Calculated properties

Within r2SCAN meta-GGA, rhodium iridium antimonide (RhIrSb₂) (#11) (no spin) is found to have a cell volume per atom of 18.8 Å3/atom. K4Ba2MnSi2 (Amm2) was studied in r2SCAN meta-GGA, where its maximum atomic magnetic moment μ_max equals 3.88 μ_B, its saturation magnetization equals 0.00 T, its magnitude of the spin polarization at the Fermi level equals 4 % and its magnetic energy difference ΔE = E_other − E_FM (lowest-energy other order) equals -169 meV per magnetic atom. NbNS4 (P-1) was studied in r²SCAN+rVV10, where its cell volume per atom equals 23.6 Å3/atom. Within r²SCAN+rVV10, sodium manganese hydride (NaMnH₃) (#166) is found to have a maximum atomic magnetic moment μ_max of 2.93 μ_B, a saturation magnetization of 0.00 T, a magnitude of the spin polarization at the Fermi level of 0.0 % and a magnetic energy difference ΔE = E_other − E_FM (lowest-energy other order) of -1 meV per magnetic atom. Within HSE06 hybrid DFT, cesium cadmium hafnium oxide (Cs₂CdHf₂O₆) (#139) is found to have a formation energy of -2.48 eV/atom. Within r2SCAN meta-GGA, europium aluminum telluride (EuAl₂Te₄) (#97) is found to have a calculated VBM–CBM gap of 0.64 eV. La2MgBe2Si2O10 (P21/c) was studied in r2SCAN meta-GGA, where its D_calc equals 4.66 g/cm^3, its formation energy ΔE_cp relative to the most competing phases equals -24 meV per atom and its cohesion energy equals 6.57 eV/atom. ε-Cu₃Sn (#59) was studied in r2SCAN meta-GGA, where its formation energy equals 0.03 eV/atom. When it is measured, the formation enthalpy is -32.8 kJ/mol, or -0.085 eV/atom (orthorhombic Cu3Ti type). Within r²SCAN+U+rVV10, LiVMoCl6 (P312) is found to have a cell volume per atom of 22.0 Å3/atom. lithium technetium oxide (Li₃TcO₅) (#129) was studied in r2SCAN meta-GGA, where its cell volume per atom equals 11.1 Å3/atom. Zr₂RhPd intermetallic (#123) was studied in r2SCAN meta-GGA, where its modulus of rigidity equals 28 GPa and its Young's modulus E equals 80 GPa. silver magnesium oxide (AgMgO₂) (#131) was studied in r2SCAN meta-GGA, where its D_calc equals 5.13 g/cm^3, its formation energy ΔE_cp relative to the most competing phases equals 105 meV per atom and its cohesion energy equals 4.02 eV/atom. Within r²SCAN+rVV10, Cu1 I2 O6 (#11) is found to have a D_calc of 5.43 g/cm^3, a formation energy ΔE_cp relative to the most competing phases of -55 meV per atom and a cohesion energy of 3.14 eV/atom. When Cu1 I2 O6 (phase not stated) is measured, the density is 5.24 g/cm³ (288 K). sodium rhodium zinc phosphide (NaRhZn₂P) (#129) was studied in r²SCAN+rVV10, where its cell volume per atom equals 16.2 Å3/atom. Within LDA against the same mixture, NaVWO6 (P3) (compare: mixture) is found to have a LDA energy relative to the mixture of competing phases of -4 meV per atom. Within r2SCAN meta-GGA, TiCoBe₂ intermetallic (#166) is found to have a D_calc of 4.83 g/cm^3, a formation energy ΔE_cp relative to the most competing phases of 60 meV per atom, a cohesion energy of 4.50 eV/atom and a density of states at the Fermi level of 0.44 per eV per atom.